Calculations on AgCO<sub>2</sub> in #14 with hybrid DFT (HSE06) yield a calculated least direct gap of 4.03 eV.

With hybrid DFT (HSE06), we obtain for Rb<sub>2</sub>NaH<sub>2</sub>(BH<sub>4</sub>) in #156 a calculated least direct gap of 4.25 eV.

Calculations on the potassium copper molybdenum oxide K<sub>3</sub>CuMo<sub>2</sub>O<sub>8</sub> in #14 with hybrid DFT (HSE06) yield a calculated least direct gap of 3.29 eV.

Calculations on the cesium mercury iodide Cs<sub>2</sub>Hg<sub>3</sub>I<sub>8</sub> in #8 with hybrid DFT (HSE06) yield a calculated least direct gap of 2.64 eV.

Calculations on the mercury hafnium fluoride HgHfF<sub>6</sub> in #148 with hybrid DFT (HSE06) yield a calculated least direct gap of 6.25 eV.

With hybrid DFT (HSE06), we obtain for ferruccite (NaBF<sub>4</sub>) a calculated least direct gap of 10.80 eV.

Calculations on K3WO3(PO4) in P3m1 with hybrid DFT (HSE06) yield a calculated least direct gap of 5.00 eV.

With hybrid DFT (HSE06), we obtain for cubic double perovskite Ba<sub>2</sub>ZnUO<sub>6</sub> a calculated least direct gap of 3.62 eV and a calculated band gap with spin-orbit coupling of 3.27 eV.